hexagonal AuZn (10-10) (P6_3/mmc, no. 194), film thickness 3.4 Å by rev-vdW-DF2 (remark: doubtful: it includes the strain energy of another functional's geometry) -> surface energy 0.85 J/m²
trigonal CdZn2S2Se (P3m1, no. 156) by GGA-PBEsol -> lattice constant a 3.959 Å, lattice constant c 9.765 Å
orthorhombic CaGaSi3 (Fmm2, no. 42) by GGA-PBE -> theoretical band gap 0.00 eV
tetragonal Ga2AlPAs2 (I-4m2, no. 119), zinc-for-aluminum substitution, substituted fraction x = 1/5 by GGA-PBEsol -> lattice constant a 3.955 Å, lattice constant c 16.73 Å, mean distance from the doped site to its 4 nearest neighbours 2.416 Å, change in volume per atom -0.284 %
Sr2Sc2CAs2 (P-6m2) by SCAN -> density of states within about 0.4 eV of the Fermi level 0.384 states/eV per atom
cubic CdGeFe4O8 (F-43m, no. 216) by SCAN (remark: doubtful: it includes the strain energy of another functional's geometry) -> energy of mixing from GeFe2O4 and CdFe2O4 in the Fd-3m structure 25.90 meV/atom
tetragonal ordered CdTe0.5Se0.5 (P-4m2, no. 115) by GGA-PBE -> volume 32.6 Å³ per atom
TiW3 (Cmmm), (010) surface, 9.0 Å film by GGA-PBE (remark: doubtful) -> density of states within about 0.2 eV of the Fermi level 0.949 states/eV per atom
Al5AsSb4 (Cm) by GGA-PBEsol -> volume 27.8 Å³ per atom
Sn3SiGe4 (P3m1), neutral Ge vacancy (site 2 of 4), 32-atom cell, from the pure elements by r²SCAN+rVV10 (remark: doubtful: it includes the strain energy of another functional's geometry) -> defect formation energy 2.07 eV
monoclinic Mg2CdZn3O6 (Cm, no. 8), neutral oxygen vacancy (site 6 of 6), supercell size: 24 atoms by GGA-PBE -> mean outward shift of the defect site's first shell of neighbours -0.045 Å, largest shift of a host atom 0.141 Å
trigonal CdZn2O3 (P3m1, no. 156), gallium-for-cadmium substitution, substituted fraction x = 1/4 by GGA-PBE -> substitution energy -1.98 eV
B2 ScCd (110) (Pm-3m, no. 221), film thickness 9.9 Å by GGA-PBEsol -> density of states within about 0.2 eV of the Fermi level 1.428 states/eV per atom
Cs3BiSbBr9 (P3m1), neutral Br vacancy (next to 1 Sb), 28-atom cell by GGA-PBE -> mean outward shift of the defect site's first shell of neighbours -0.288 Å, largest shift of a host atom 0.513 Å
magnesium telluride, (11-20) thin film, ~9 Å thick by GGA-PBE -> theoretical band gap 2.75 eV
trigonal TlIn2P3 (11-20) (P3m1, no. 156), film thickness 6.3 Å by GGA-PBEsol -> electron affinity 4.54 eV
Rb2MnS2 (Ibam), Cu substituting for Mn, 1 in 6 by HSE (remark: not the ground state) -> theoretical widest gap near the Fermi level 1.926 eV, theoretical gap between filled and empty levels 0.871 eV, net spin moment of the cell 24 μB, largest spin moment on one atom 4.301 μB
orthorhombic MoCr2Si6 (001) (C222, no. 21), film thickness 19.3 Å by LDA (remark: doubtful: it includes the strain energy of another functional's geometry) -> surface energy 2.28 J/m²
monoclinic Cs2BiSbO4 (C2, no. 5) by MACE-MPA-0+D3(BJ) (machine-learned potential) (remark: doubtful: it relaxed to a cell whose proportions differ from the given one's by over 8%) -> bulk modulus 25 GPa
orthorhombic Sc4AlInN6 (010) (Cmmm, no. 65), film thickness 6.7 Å by RPBE (remark: doubtful: it includes the strain energy of another functional's geometry) -> surface energy 0.75 J/m²
rhombohedral ordered PbS0.5Se0.5 (11-20) (R-3m, no. 166), film thickness 8.5 Å by HSE06@PBE -> electron affinity 3.27 eV
rhombohedral Li4NiHg2Sn (R3m, no. 160), cobalt-for-nickel substitution, substituted fraction x = 1/4 by GGA-PBEsol -> substitution energy 0.77 eV
monoclinic SnSi11 (Cm, no. 8) by GGA-PBE -> lattice constant a 17.16 Å, lattice constant b 3.933 Å, lattice constant c 7.864 Å
GeO2 (P43212), (100) surface, 7.5 Å film by vdW-DF-cx -> surface energy 0.63 J/m²